Simulation summary

At the DFT (r2SCAN) level, an O atom (bonded to 2 In, 1 Ga and 1 Zn; 3.28 Å from the defect) at interstitial H (charge -1; as a hydroxyl; nearest metals In at 2.3 Å, Zn at 2.5 Å, In at 2.6 Å, Zn at 2.8 Å and In at 2.9 Å) in a-InGaZnO (In:Ga:Zn = 4:2:3) (remark: not checked against measurements; a learned potential made the glass; metals trap two of the electrons, and in HSE06 such forms are almost never as stable as charge +1; includes a lasting rearrangement of the glass; without the cell's charged background, about 0.2 eV higher per unit of positive charge; with the core hole its sign may differ) shows an O 1s binding energy shift in the initial-state approximation, relative to the O mean in the pristine film of 0.44 eV and a defect-induced initial-state shift in the O 1s binding energy of the same atom of 0.38 eV.

At the DFT (r2SCAN) level, an O atom (bonded to 1 In, 1 Ga and 2 Zn; 2.39 Å from the defect) at an O vacancy holding one H (charge +1; as H on metal; the missing O was bonded to 2 In, 1 Ga and 1 Zn; nearest metals In at 1.8 Å, Zn at 2.2 Å, Ga at 2.2 Å, In at 2.5 Å and Zn at 3.4 Å) in a-InGaZnO (In:Ga:Zn = 1:3:6) (remark: not checked against measurements; a learned potential made the glass; includes a lasting rearrangement of the glass; without the cell's charged background, about 0.2 eV higher per unit of positive charge; with the core hole its sign may differ) shows an O 1s binding energy shift in the initial-state approximation, relative to the O mean in the pristine film of -0.10 eV and a defect-induced initial-state shift in the O 1s binding energy of the same atom of 0.47 eV.